First-principles data

At the r2SCAN level, a (010) slab of high-temperature clinoenstatite (magnesium metasilicate) in C2/c shows a surface energy of 1.27 J/m2. According to HSE06+D3, PbSc2Te4 in R-3m has a computed least direct gap of 1.46 eV, a computed band gap with spin-orbit coupling of 0.42 eV, a density of 6.53 g/cm³ and an energy above competing phases of 79 meV/atom. According to r²SCAN+rVV10, KGaTe2 in C2/c has a density of 4.32 g/cm³, an energy above competing phases of 15 meV/atom and a cohesive energy of 3.06 eV/atom. At the r2SCAN level, a (111) slab of PtMoO4 in C2/c (on: cation) shows an adsorption energy of H2O on a metal or metalloid ion of -2.17 eV, an adsorption energy of NH3 on a metal or metalloid ion of -3.01 eV and an adsorption energy of H2O on a metal or metalloid ion less that of NH3 of 0.83 eV. At the r2SCAN level, a Va(Fe)[0] center in VWMn2Fe2AlSi in P-4m2 (Fe-rich) shows a defect formation energy of 1.93 eV. At the DD-r²SCANH with spin-orbit coupling level, HfZr3O8 in I-42m shows a computed band gap of 6.54 eV. According to r2SCAN, CsIr2As2 in I4/mmm has an energy of formation of -0.57 eV/atom. According to the study of a defect (r²SCAN+rVV10, against HSE06's band edges, with one trapped carrier's self-interaction removed), a Ge(As) center in aluminum arsenide has a defect's formation energy in mid-gap, under the growth that favours it of 0.64 eV. According to r²SCAN+U, UTaO5 in Pbcm has an energy of formation of -3.34 eV/atom. At the r2SCAN level, TaVO5 in Pnma shows a density of 4.50 g/cm³, an energy above competing phases of -39 meV/atom and a cohesive energy of 6.67 eV/atom. At the r²SCANh level, Al38VN39 in P31m shows a volume of 10.4 Å³/atom. According to HSE06, Mg7Ni4V4O17 in P-1 has a volume of 9.7 Å³/atom.